Simulation summary

Calculations on SrIrAs (space group I41md) with DFT (r2SCAN) yield a G of 38 GPa and an elastic modulus (E) of 102 GPa.

With r2SCAN+rVV10, we obtain for AlH4NNa4 (space group P3m1, No. 156) a formation energy per atom of -0.5 eV/atom.

With a test of r2SCAN+U's magnetic order (no splitting calculated), we obtain for Ba3O9Ti4 (space group C2, No. 5) (remark: not an altermagnet) an average altermagnetic spin splitting (HSE06) of 0.000 eV.

Calculations on Ge2MoP6 (space group P-1, No. 2) with r2SCAN+rVV10 yield a crystal density of 4.48 g cm⁻³, a cohesion energy of 4.03 eV/atom and a DOS at the Fermi level of 0.04 per eV per atom.